Calculated properties

Calculations on 3C-silicon carbide with GGA-PBEsol (remark: doubtful: it includes the strain energy of another functional's geometry) yield an energy difference ΔE with respect to the P63mc phase of 1.14 meV/atom. With PBE+D3(BJ), we obtain for zinc-blende ZnS (F-43m, cubic) (remark: doubtful: it includes the strain energy of another functional's geometry) an energy difference ΔE with respect to the P63mc phase of -2.55 meV/atom.